{"formula": "orthorhombic CuInSnSe4", "sg": "#74", "xc": "MACE-MPA-0 (machine-learned potential)", "bulk modulus B0 [GPa]": 53}
{"formula": "KCoO2", "sg": "P63/mmc", "xc": "PBEsol", "bulk modulus B0 [GPa]": 144}
{"formula": "cubic Ca2Pd6B", "sg": "#225", "xc": "PET-MAD-S 1.6 (machine-learned potential)", "bulk modulus B0 [GPa]": 112}
{"formula": "tetragonal Rb2Cd2SbBi", "sg": "#99", "xc": "PET-MAD-S 1.6 (machine-learned potential)", "bulk modulus B0 [GPa]": 20}
{"formula": "monoclinic Sc4GeAsTe2", "sg": "#10", "xc": "PBEsol", "bulk modulus B0 [GPa]": 78}
{"formula": "hexagonal Pt2PbGa2", "sg": "#194", "xc": "PBEsol", "bulk modulus B0 [GPa]": 117}
{"formula": "IrRh6Cd", "sg": "P4/mmm", "case": "on the lattice of IrRh6Zn", "xc": "PBEsol", "bulk modulus B0 [GPa]": 324}
{"formula": "KSmS2", "sg": "R-3m", "xc": "MACE-MPA-0 (machine-learned potential)", "bulk modulus B0 [GPa]": 37}
{"formula": "trigonal InSbS3", "sg": "#156", "xc": "MACE-MPA-0+D3(BJ) (machine-learned potential)", "bulk modulus B0 [GPa]": 36}
{"formula": "monoclinic CuRu4Ni3", "sg": "#10", "xc": "r2SCAN", "bulk modulus B0 [GPa]": 260}
{"formula": "orthorhombic Cd4SeSPo2", "sg": "#39", "xc": "PBEsol", "bulk modulus B0 [GPa]": 45}
{"formula": "trigonal Cu2CoAlO4", "sg": "#164", "xc": "CHGNet 0.3.0 (machine-learned potential)", "bulk modulus B0 [GPa]": 143}